Calculated properties

homogeneous gas reaction GeCl<sub>4</sub> + GeH<sub>2</sub> → GeH<sub>2</sub>ClGeCl<sub>3</sub> (bond insertion) | ωB97X-D3(BJ) | Hirshfeld charge on the less positive Ge at the reaction site in the product: 0.29 e | Hirshfeld charge on the more positive Ge at the reaction site in the product: 0.32 e